{"formula": "Pd2Sb", "sg": "Cmc21", "case": "relaxed using the r2SCAN functional, a the shortest axis and b the longest", "xc": "r²SCAN + spin-orbit coupling + Boltzmann transport with a constant mean free path", "remark": "not checked against measurements", "three-axis average of the transverse orbital MR at a field-mean free path product of 100 T nm [%]": 2.7, "three-axis average of the transverse orbital MR at a field-mean free path product of 1000 T nm [%]": 89, "longitudinal orbital magnetoresistance Δρ/ρ at Bℓ = 100 T nm, averaged over three axes [%]": 1.0, "longitudinal orbital magnetoresistance Δρ/ρ at Bℓ = 1000 T nm, averaged over three axes [%]": 19}
{"formula": "Y3Pd2", "sg": "R-3", "case": "crystal structure from r2SCAN", "xc": "PBEsol + Boltzmann transport with a constant mean free path", "remark": "not checked against measurements; a lower, magnetic state may exist", "three-axis average of the transverse orbital MR at a field-mean free path product of 100 T nm [%]": 5.1, "three-axis average of the transverse orbital MR at a field-mean free path product of 1000 T nm [%]": 110, "longitudinal orbital magnetoresistance Δρ/ρ at Bℓ = 100 T nm, averaged over three axes [%]": 3.0, "longitudinal orbital magnetoresistance Δρ/ρ at Bℓ = 1000 T nm, averaged over three axes [%]": 48}
{"formula": "CeCo4B4-type YRh4B4", "case": "crystal structure from r2SCAN", "xc": "LAK + Boltzmann transport with a constant mean free path", "remark": "not checked against measurements", "three-axis average of the transverse orbital MR at a field-mean free path product of 100 T nm [%]": 2.0, "three-axis average of the transverse orbital MR at a field-mean free path product of 1000 T nm [%]": 39, "longitudinal orbital magnetoresistance Δρ/ρ at Bℓ = 100 T nm, averaged over three axes [%]": 1.1, "longitudinal orbital magnetoresistance Δρ/ρ at Bℓ = 1000 T nm, averaged over three axes [%]": 19}
{"formula": "D022 VNi3", "sg": "I4/mmm", "case": "r2SCAN structure", "xc": "HSE06 + Boltzmann transport with a constant mean free path", "remark": "not checked against measurements", "three-axis average of the transverse orbital MR at a field-mean free path product of 100 T nm [%]": 0.16, "three-axis average of the transverse orbital MR at a field-mean free path product of 1000 T nm [%]": 11, "longitudinal orbital magnetoresistance Δρ/ρ at Bℓ = 100 T nm, averaged over three axes [%]": 0.15, "longitudinal orbital magnetoresistance Δρ/ρ at Bℓ = 1000 T nm, averaged over three axes [%]": 11}
{"formula": "BaIr2B2", "sg": "I4/mmm", "case": "r2SCAN structure", "xc": "r²SCAN + Boltzmann transport with a constant mean free path", "remark": "not checked against measurements", "three-axis average of the transverse orbital MR at a field-mean free path product of 100 T nm [%]": 1.4, "three-axis average of the transverse orbital MR at a field-mean free path product of 1000 T nm [%]": 48, "longitudinal orbital magnetoresistance Δρ/ρ at Bℓ = 100 T nm, averaged over three axes [%]": 0.39, "longitudinal orbital magnetoresistance Δρ/ρ at Bℓ = 1000 T nm, averaged over three axes [%]": 9.9}
{"formula": "PdSn3", "sg": "Cmce", "case": "r2SCAN-relaxed structure, b < c < a", "xc": "LAK + Boltzmann transport with a constant mean free path", "remark": "not checked against measurements", "three-axis average of the transverse orbital MR at a field-mean free path product of 100 T nm [%]": 4.8, "three-axis average of the transverse orbital MR at a field-mean free path product of 1000 T nm [%]": 84, "longitudinal orbital magnetoresistance Δρ/ρ at Bℓ = 100 T nm, averaged over three axes [%]": 2.5, "longitudinal orbital magnetoresistance Δρ/ρ at Bℓ = 1000 T nm, averaged over three axes [%]": 30}
{"formula": "CsHg2", "sg": "Imma", "case": "r2SCAN-relaxed structure, a < b < c", "xc": "LAK + Boltzmann transport with a constant mean free path", "remark": "not checked against measurements", "three-axis average of the transverse orbital MR at a field-mean free path product of 100 T nm [%]": 2.6, "three-axis average of the transverse orbital MR at a field-mean free path product of 1000 T nm [%]": 51, "longitudinal orbital magnetoresistance Δρ/ρ at Bℓ = 100 T nm, averaged over three axes [%]": 1.6, "longitudinal orbital magnetoresistance Δρ/ρ at Bℓ = 1000 T nm, averaged over three axes [%]": 24}
{"formula": "SrAu3In3", "sg": "Pmmn", "case": "r2SCAN structure, axes a < b < c", "xc": "HSE06 + Boltzmann transport with a constant mean free path", "remark": "not checked against measurements", "three-axis average of the transverse orbital MR at a field-mean free path product of 100 T nm [%]": 4.3, "three-axis average of the transverse orbital MR at a field-mean free path product of 1000 T nm [%]": 77, "longitudinal orbital magnetoresistance Δρ/ρ at Bℓ = 100 T nm, averaged over three axes [%]": 2.8, "longitudinal orbital magnetoresistance Δρ/ρ at Bℓ = 1000 T nm, averaged over three axes [%]": 31}